DFT results

Mo(110) slab with a p(2×1) array of O adatoms in threefold-coordinated hollows (½ monolayer), intact adsorbed MeCHO, coverage 0.89 per nm²
functional: r2SCAN on r2SCAN+rVV10 geometries
work function after adsorption: 4.86 eV

Si(100)-(2×1):F with one F per dimer Si atom, one impact of a neutral 25 eV Ar atom, incident along the normal, aimed at a point 0.1 Å from the highest atom, which is F, on a line that passes 0.11 Å from F 1.5 Å above the top and 0.60 Å from Si at the top, slab at 0 K, depths below the host's highest atom, negative above it
functional: r2SCAN molecular dynamics
remark: one trajectory, not a mean
kinetic energy of the impinging particle at a simulation time of 88.1 fs: 0.33 eV
kinetic energy of the impinging particle at a simulation time of 129.5 fs: 0.18 eV
kinetic energy of the impinging particle at a simulation time of 213.5 fs: 0.20 eV
kinetic energy of the impinging particle at a simulation time of 294.3 fs: 0.58 eV
kinetic energy of the impinging particle at a simulation time of 387.3 fs: 1.15 eV
kinetic energy of the impinging particle at a simulation time of 441.3 fs: 1.19 eV

gas-phase dissociation Ru(EtCp)(CO)⁺ → Ru(CO) + EtCp⁺
functional: ωB97M-V//ωB97X-D3(BJ)
remark: not checked against measurements; a ground state's spin is unsure
fragmentation energy at 0 K: 5.30 eV

a-SiO2 slab with 4.1 surface OH per nm², reaction O-H* + HfCp(OMe)3 → O-Hf(C5H5)(OMe)2* + MeOH (HfCp(OMe)3 = (cyclopentadienyl)trimethoxohafnium) at a full inhibitor layer of (dimethylamino)trimethylsilane (bound by SiMe3(NMe2) + H* → SiC3H9* + C2H7N; 2.8 per nm²), less one molecule per cell,, 1.45 nm² cell
functional: r2SCAN+rVV10
remark: not checked against measurements; one patch of a glass that a learned potential made; the slab has a lower form
ETS relative to the separated reactants: -0.65 eV
activation energy Ea referenced to the adsorbed state: 0.10 eV
ETS(inhibited) − ETS(uninhibited), each at its best site: 0.49 eV
energy of the adsorbed products relative to the separated reactants: -1.21 eV
ΔE_rxn (separated reactants → separated products): -0.56 eV

clean GaN(000-1)-(2×2) surface with Ga adatoms, neutral Be atom on Ga's site, 1.05 nm² cell
functional: RPBE//r2SCAN+rVV10
remark: r2SCAN+rVV10 missed its lab check; may include the trapping of the dopant's carrier; the polar slab has an unscreened field
segregation energy from the sixth atomic layer to an adatom's place (negative if favourable): -1.18 eV
segregation energy, 6th atomic layer → 2nd atomic layer (negative = favourable): -0.84 eV
segregation energy from the sixth to the fourth atomic layer, negative if favourable: -0.26 eV

W-site Ir in free-standing 2H-WS2 single layer
functional: rev-vdW-DF2
remark: such values missed their lab check
(2+/+) CTL above the VBM: -0.52 eV
(2+/+) CTL below the CBM: 2.38 eV
defect level ε(+2/+1) with respect to the vacuum level: -6.45 eV
(+/0) CTL above the VBM: 0.53 eV
(+/0) CTL below the CBM: 1.33 eV
defect level ε(+1/0) with respect to the vacuum level: -5.40 eV

Al at the Σ5 (210)[001] symmetric tilt grain boundary in fcc Rh, one solute atom per 0.81 nm²
functional: DFT (PBEsol)
remark: the same calculation in r2SCAN missed its lab check
energy change on moving the solute from a substitutional site in bulk Rh to the most stable segregation site: -0.35 eV

biaxially strained (−1.5%) clean Si(001)-(2×1), reaction C (adatom) + Si (top layer) → C (top layer) + Si (adatom) (an adatom's exchange into the top layer), 2.29 nm² cell
functional: RPBE//r2SCAN+rVV10
remark: not checked against measurements
ΔE_rxn: -0.49 eV